Calculated properties

| Compound | System | Theory | Remark | Result |
|---|---|---|---|---|
| gaseous ZnCp⁺ | singlet, cation of: (cyclopentadienyl)zinc | ωB97X-D3(BJ) | - | center–ligand internuclear distance R(Zn–C) 2.143 angstrom |
| the gas-phase ligand exchange Zn(CH3)2 + BH3 → ZnH(CH3) + BH2CH3 | - | ωB97X-D3(BJ) | - | reacting Zn-C bond length in reactant 1 1.94 angstrom; MBO of the reacting Zn–C bond in reactant 1 1.01; q_Hirshfeld(Zn) in the first reactant 0.48 e; d(B–H) of the reacting bond in the second reactant 1.20 angstrom; B–H Mayer bond order in the second reactant (reacting bond) 0.98; Hirshfeld charge on B in the second reactant 0.18 e |
| Al(C2H5)(CH3)Cl···Zn(C2H5)(CH3) product complex formed by gas-phase ligand exchange between Al(CH3)2Cl and Zn(C2H5)2 | multiplicity = 1 | ωB97X-D3(BJ) | - | r(Zn–C) for the bond made in the reaction 2.13 angstrom; Mayer bond order of the Zn–C bond formed in the reaction 0.64 |
| transition structure for gas-phase silyl-group transfer between Zn(C2H5)2 and SiH4 to form Zn(C2H5)(SiH3) and C2H6 | singlet PES | ωB97X-D3(BJ) | - | length of the Zn-C bond being cleaved 2.15 angstrom; Mayer bond order of the breaking Zn–C bond 0.61; length of the H-Si bond being cleaved 1.91 angstrom; Mayer bond order of the breaking H–Si bond 0.36; d(Zn–Si) of the forming bond 2.61 angstrom; Mayer bond index for the forming Zn-Si bond 0.47 |
| gaseous ZnEt2(AsH3) | - | PBE0-D3(BJ) | - | r(Zn-C) between the central atom and the ligand 1.949 angstrom; r(Zn-As) between the central atom and the ligand 3.197 angstrom; IAO atomic charge at the Zn centre 1.16 e; Bader charge of the central Zn atom 0.79 e |
| gaseous [ZnMe(SH)]2 | - | PBE0-D3(BJ) | - | r(Zn-C) between the central atom and the ligand 1.940 angstrom; r(Zn-S) between the central atom and the ligand 2.371 angstrom; IAO atomic charge at the Zn centre 1.22 e; Bader charge of the central Zn atom 0.88 e; M···M distance (M = central atom) 3.020 angstrom |
| gaseous ZnMe2 | name: dimethylzinc | ωB97X-D3(BJ) | - | center–ligand internuclear distance R(Zn–C) 1.943 angstrom; carbon–zinc–carbon angle 180 ° |
| gaseous ZnEtCl⁺ | doublet, cation of: chloro(ethyl)zinc | ωB97X-D3(BJ) | - | center–ligand internuclear distance R(Zn–C) 2.133 angstrom; Zn–Cl interatomic distance 2.056 angstrom; θ(C–Zn–Cl) 178 ° |
| gaseous Zn(tBu) | name: (tert-butyl)zinc | ωB97X-D3(BJ) | - | center–ligand internuclear distance R(Zn–C) 2.109 angstrom |
| gaseous ZnMe(NC4H8) | name: methyl(pyrrolidino)zinc | ωB97X-D3(BJ) | - | center–ligand internuclear distance R(Zn–C) 1.931 angstrom; Zn–N interatomic distance 1.812 angstrom; θ(C–Zn–N) 179 ° |
| gaseous [ZnMe(NEtMe)]2 | - | PBE0-D3(BJ) | - | r(Zn-C) between the central atom and the ligand 1.949 angstrom; r(Zn-N) between the central atom and the ligand 2.036 angstrom; IAO atomic charge at the Zn centre 1.28 e; Bader charge of the central Zn atom 0.98 e; M···M distance (M = central atom) 2.884 angstrom |
| gaseous Zn(iPr)2⁻ | doublet, anion of: diisopropylzinc | ωB97X-D3(BJ) | the ion is at best metastable | center–ligand internuclear distance R(Zn–C) 2.048 angstrom; carbon–zinc–carbon angle 125 ° |
| gaseous ZnMe(SH) | - | PBE0-D3(BJ) | - | r(Zn-C) between the central atom and the ligand 1.919 angstrom; r(Zn-S) between the central atom and the ligand 2.159 angstrom; IAO atomic charge at the Zn centre 1.18 e; Bader charge of the central Zn atom 0.84 e |
| gaseous ZnMe(hfac)⁻ | doublet, anion of: (hexafluoroacetylacetonato)(methyl)zinc | ωB97X-D3(BJ) | - | center–ligand internuclear distance R(Zn–C) 1.973 angstrom; center–ligand internuclear distance R(Zn–O) 1.929 angstrom; θ(C–Zn–O) 130 °; oxygen–zinc–oxygen angle 100 ° |
| the transition state of the gas-phase ligand exchange Mo(CH2CHCH2)Cp(CO)2 + Zn(C2H5)2 → Mo(C2H5)Cp(CO)2 + Zn(CH2CHCH2)(C2H5) | singlet path, step 2 of 2 | ωB97X-D3(BJ) | - | r(Zn–C) for the bond made in the reaction 2.03 angstrom; Mayer bond order of the Zn–C bond formed in the reaction 0.90 |
| gaseous ZnMe2(NCMe)⁻ | doublet, anion of: (acetonitrile)dimethylzinc | ωB97X-D3(BJ) | the ion is at best metastable | center–ligand internuclear distance R(Zn–C) 2.023 angstrom; Zn–N interatomic distance 1.996 angstrom; carbon–zinc–carbon angle 136 °; θ(C–Zn–N) 112 ° |
| product complex of the gas-phase ligand exchange Si(CH3)3(N(CH3)2) + Zn(C2H5)2 → Si(CH2CH3)(CH3)2(N(CH3)2) + Zn(C2H5)(CH3) | multiplicity = 1 | ωB97X-D3(BJ) | - | r(Zn–C) for the bond made in the reaction 1.98 angstrom; Mayer bond order of the Zn–C bond formed in the reaction 1.03 |
| gaseous ZnMe(OSiH3) | name: methyl(siloxo)zinc | ωB97X-D3(BJ) | - | Zn–C interatomic distance 1.919 angstrom; Zn–O interatomic distance 1.773 angstrom; θ(C–Zn–O) 178 ° |
| entrance-channel complex of the protolysis Zn(C2H5)2(g) + HN(CH3)2(g) → Zn(N(CH3)2)(C2H5)(g) + C2H6(g) | multiplicity = 1 | ωB97X-D3(BJ) | - | length of the Zn–C bond that is cleaved in the reaction 1.99 angstrom; Zn-C MBO (bond broken on reaction) 0.95; length of the H–N bond that is cleaved in the reaction 1.01 angstrom; H-N MBO (bond broken on reaction) 0.96; r(Zn–N) for the bond made in the reaction 2.28 angstrom; Mayer bond order of the Zn–N bond formed in the reaction 0.21 |
| gaseous ZnMe(SiH3)⁻ | doublet, anion of: methyl(silyl)zinc | ωB97X-D3(BJ) | the ion is at best metastable | Zn–C interatomic distance 2.027 angstrom; Zn–Si interatomic distance 2.439 angstrom; θ(C–Zn–Si) 132 ° |
| gaseous ZnMe(CH2SiMe3) | - | PBE0-D3(BJ) | - | r(Zn-C) between the central atom and the ligand 1.926 angstrom; IAO atomic charge at the Zn centre 1.18 e; Bader charge of the central Zn atom 0.82 e |
| gaseous Zn(nPr)Cl | - | PBE0-D3(BJ) | - | r(Zn-C) between the central atom and the ligand 1.927 angstrom; r(Zn-Cl) between the central atom and the ligand 2.095 angstrom; IAO atomic charge at the Zn centre 1.20 e; Bader charge of the central Zn atom 0.91 e |
| gaseous [Zn(iPr)2]2 | - | PBE0-D3(BJ) | - | r(Zn-C) between the central atom and the ligand 1.966 angstrom; IAO atomic charge at the Zn centre 1.11 e; Bader charge of the central Zn atom 0.78 e; M···M distance (M = central atom) 2.872 angstrom |
| gaseous ZnEtBr⁺ | doublet, cation of: bromo(ethyl)zinc | ωB97X-D3(BJ) | - | center–ligand internuclear distance R(Zn–C) 2.142 angstrom; Zn–Br interatomic distance 2.189 angstrom; θ(Br–Zn–C) 178 ° |